Calculated properties

| Compound | System | Method | Remark | Infrared intensity I⊥ (per cell, field perpendicular to the surface plane) [km/mol] |
|---|---|---|---|---|
| bare Ru(0001) | band of the rock of CH3 bonded to three Ru (mixed with the torsion of CH3 bonded to three Ru; the higher in wavenumber of 2 such; one mode per cell) at the reacting site after the step SiMe3* → SiMe2* + Me* (earlier: SiMe3(NMe2) dissociates at its bond to NMe2), 1.0 nm² cell | DFT-PBEsol | not checked against measurements; the product may have lower forms | 0.0 |
| α-cristobalite SiO2(101) with a single-silanol density of 4.9 nm⁻² | band of the antisymmetric O-C stretch of CH bonded to two O (mixed with the bend of CH bonded to two O; one mode per cell) at the reacting site after the step O-Ru(C5H5)* + HCOOH → O-Ru(O2CH)* + CpH (earlier: RuCp2 binds at O-H and loses Cp as CpH), slab model with a cell area of 1.6 nm² | DFT-PBEsol | not checked against measurements; the product may have lower forms | 0.2 |